At the r2SCAN+rVV10 level, Rb31Ga(BF4)2Br24Cl6 [R3m] shows a density of 3.30 g/cm³ and a cohesive energy of 3.47 eV/atom.
At the r²SCAN level, Mo5As4 [I4/m] shows a shear modulus of 91 GPa and a Young's modulus of 230 GPa.
At the vdW-DF-cx level, Hf2Bi2N [I4/mmm] shows a volume of 24 Å³/atom.
At the r²SCAN level, the (1 2 0) surface of Sr4Ti4O11 [Amm2] shows a surface energy of 1.2 J/m2.
At the r²SCAN level, the (0001) surface of Li7Pt2Bi3 [P-3m1] (remark: on the first side of (0001), next to Pt) shows an energy of H2's fragments side by side in r2SCAN of -0.27 eV.
At the r2SCAN+rVV10 level, chalcopyrite CuGaSe2 [I-42d] shows a density of 5.61 g/cm³, an energy above competing phases of -40 meV/atom and a cohesive energy of 3.69 eV/atom. As measured, CuGaSe2 (I-42d) has a density of 5.56 g/cm³ (chalcopyrite) and a cohesive energy of 3.456 eV per atom (mass spectrometry).
At the r2SCAN+rVV10 level, HfMoCo2Si2 [Cmc21] shows a density of 9.73 g/cm³, an energy above competing phases of 89 meV/atom, a cohesive energy of 5.94 eV/atom and a states at Fermi level of 0.52 per eV per atom.
According to r²SCAN, the (110) surface of CdBeS2 [I-42d] has a surface energy of 0.5 J/m2.
At the r2SCAN+rVV10 level, the (2 1 0) surface of Cu2BeSiTe4 [Pc] (remark: may be polar) shows a surface energy of 0.5 J/m2.
According to HSE06+D3, Rb2LiAgTeS [P2/m] has a magnetic moment of 0.0 μB/atom.
At the r²SCAN level, Ba3Ca3Au2Si [P-62m] shows a bulk modulus of 30 GPa.
At the r²SCAN level, Ti2PS2 [R-3m] shows a shear modulus of 27 GPa and a Young's modulus of 66 GPa.
At the r2SCAN+rVV10 level, Ra6AgS5 [P-3m1] shows a density of 6.12 g/cm³, an energy above competing phases of 54 meV/atom, a cohesive energy of 4.27 eV/atom and a states at Fermi level of 0.29 per eV per atom.
According to r²SCAN, Y4Zr5W2C8 [P2/m] has a bulk modulus of 139 GPa.
According to r2SCAN+D4, CuTe [P3m1] has a shear modulus of 14 GPa and a Young's modulus of 38 GPa.
According to r²SCAN, the (0 0 1) surface of ThCr2Si2-type ScCo2Si2 (no spin) has a work function of 3.3 eV.